Calculated properties

compound	symmetry	system	method	remark	result
V<sub>2</sub>WNbO<sub>8</sub>	P2/m	+2% uniaxial strain along [100], other dimensions held	PET-OMat-S (machine-learned potential)	doubtful: it relaxed to a cell whose proportions differ from the given one's by over 8%	total energy per atom referenced to zero strain 3.530 meV per atom; σ (uniaxial, tension positive) 4.814 GPa
ZnNaAs	P4/nmm	+2.25% biaxial strain in the (001) plane, other dimensions held	r²SCAN	-	total energy per atom referenced to zero strain 6.552 meV per atom; average in-plane stress (σ<sub>xx</sub> + σ<sub>yy</sub>)/2 (tensile > 0) 2.377 GPa
ordered Hf<sub>0.75</sub>Zr<sub>0.25</sub>O<sub>2</sub>	P-4m2	-3% biaxial strain in the (001) plane, other dimensions held	PET-OMat-S (machine-learned potential)	-	total energy per atom referenced to zero strain 39.43 meV per atom; average in-plane stress (σ<sub>xx</sub> + σ<sub>yy</sub>)/2 (tensile > 0) -19.84 GPa
Sn<sub>2</sub>Ge<sub>2</sub>SeTe<sub>3</sub>	-	nanosheet, -0.8% biaxial strain in its plane	rev-vdW-DF2	-	total energy per atom referenced to zero strain 0.991 meV per atom; avg. in-plane σ<sub>2D</sub> (tension > 0) -0.857 N/m
ordered In<sub>0.8</sub>Al<sub>0.2</sub>As	R3m	+1.5% shear strain between [0001] and [1-100]	PBEsol	-	total energy per atom referenced to zero strain 0.467 meV per atom; shearing stress 0.366 GPa
high tridymite (SiO<sub>2</sub>)	-	-2.4% biaxial strain in the (0001) plane	PBEsol	-	total energy per atom referenced to zero strain 18.19 meV per atom; average in-plane stress (σ<sub>xx</sub> + σ<sub>yy</sub>)/2 (tensile > 0) -6.949 GPa
W<sub>2</sub>CdMgO<sub>8</sub>	P2	+1.2% uniaxial strain along [001]	r²SCAN	-	total energy per atom referenced to zero strain 0.937 meV per atom; σ (uniaxial, tension positive) 2.279 GPa
tetragonal TiBaO<sub>3</sub>	P4mm	+3% biaxial strain in the (100) plane	rigid-ion Morse (force field)	doubtful	total energy per atom referenced to zero strain 13.70 meV per atom; average in-plane stress (σ<sub>xx</sub> + σ<sub>yy</sub>)/2 (tensile > 0) 5.474 GPa
ScInAlN3	I4mm	-1% uniaxial strain along [110]	PET-OMAD-S (machine-learned potential)	-	total energy per atom referenced to zero strain 0.846 meV per atom; σ (uniaxial, tension positive) -2.653 GPa
GaBP<sub>2</sub>	P3m1	-0.5% biaxial strain in the (0001) plane	PBEsol	-	total energy per atom referenced to zero strain 0.666 meV per atom; average in-plane stress (σ<sub>xx</sub> + σ<sub>yy</sub>)/2 (tensile > 0) -1.348 GPa
TiSi<sub>3</sub>C<sub>4</sub>	P3m1	-4.5% uniaxial strain along [11-20], other dimensions held	PET-OMAD-S (machine-learned potential)	-	total energy per atom referenced to zero strain 29.03 meV per atom; σ (uniaxial, tension positive) -19.67 GPa
GeSi4C5	Cm	+3% uniaxial strain along [010]	LDA	doubtful: it includes the strain energy of another functional's geometry	total energy per atom referenced to zero strain 22.62 meV per atom
AuCoFeCu	Pmm2	-0.8% biaxial strain in the (001) plane	EAM (force field)	-	total energy per atom referenced to zero strain 0.406 meV per atom; average in-plane stress (σ<sub>xx</sub> + σ<sub>yy</sub>)/2 (tensile > 0) -0.612 GPa
FeVP<sub>2</sub>S<sub>6</sub>	C2	-1% biaxial strain in the (001) plane	r2SCAN+rVV10	doubtful: it includes the strain energy of another functional's geometry	total energy per atom referenced to zero strain -0.652 meV per atom
beta-Sn<sub>3</sub>N<sub>4</sub>	-	-1.5% uniaxial strain along [0001]	CHGNet 0.3.0+D3(BJ) (machine-learned potential)	-	total energy per atom referenced to zero strain 1.088 meV per atom; σ (uniaxial, tension positive) -1.261 GPa
hexagonal WO<sub>3</sub>	P6/mmm	-3% biaxial strain in the (10-10) plane, other dimensions held	PBEsol	-	total energy per atom referenced to zero strain 50.59 meV per atom; average in-plane stress (σ<sub>xx</sub> + σ<sub>yy</sub>)/2 (tensile > 0) -18.29 GPa
AlCaLiF<sub>6</sub> (LiCAF)	-	+0.75% biaxial strain in the (0001) plane	PET-OMat-S (machine-learned potential)	-	total energy per atom referenced to zero strain 0.437 meV per atom; average in-plane stress (σ<sub>xx</sub> + σ<sub>yy</sub>)/2 (tensile > 0) 0.761 GPa
ordered In<sub>0.5</sub>Al<sub>0.5</sub>N	Cm	-2.25% uniaxial strain along [010], other dimensions held	PET-OMat-S (machine-learned potential)	-	total energy per atom referenced to zero strain 5.684 meV per atom; σ (uniaxial, tension positive) -6.282 GPa
CaF<sub>2</sub>	P4<sub>2</sub>/mnm	+2.4% biaxial strain in the (001) plane	PW91	-	total energy per atom referenced to zero strain 6.313 meV per atom; average in-plane stress (σ<sub>xx</sub> + σ<sub>yy</sub>)/2 (tensile > 0) 2.547 GPa
SnPb<sub>5</sub>Se<sub>6</sub>	P2/m	+0.8% biaxial strain in the (010) plane	PET-OMat-S (machine-learned potential)	-	total energy per atom referenced to zero strain 0.950 meV per atom; average in-plane stress (σ<sub>xx</sub> + σ<sub>yy</sub>)/2 (tensile > 0) 0.618 GPa
Sn4Ge9Si3	Cm	-3% biaxial strain in the (100) plane	MACE-MPA-0 (machine-learned potential)	-	total energy per atom referenced to zero strain 18.38 meV per atom; average in-plane stress (σ<sub>xx</sub> + σ<sub>yy</sub>)/2 (tensile > 0) -4.019 GPa
ordered W<sub>0.5</sub>Mo<sub>0.5</sub>O<sub>3</sub>	P4mm	+1% biaxial strain in the (001) plane	PET-OMAD-S (machine-learned potential)	-	total energy per atom referenced to zero strain 3.465 meV per atom; average in-plane stress (σ<sub>xx</sub> + σ<sub>yy</sub>)/2 (tensile > 0) 4.018 GPa
NbC	F-43m	+1.5% uniaxial strain along [111], other dimensions held	PET-OMat-S (machine-learned potential)	-	total energy per atom referenced to zero strain 2.856 meV per atom; σ (uniaxial, tension positive) 4.146 GPa
SnSe	-	nanosheet, -2% biaxial strain in its plane	PET-OMat-S (machine-learned potential)	-	total energy per atom referenced to zero strain 6.897 meV per atom; avg. in-plane σ<sub>2D</sub> (tension > 0) -1.241 N/m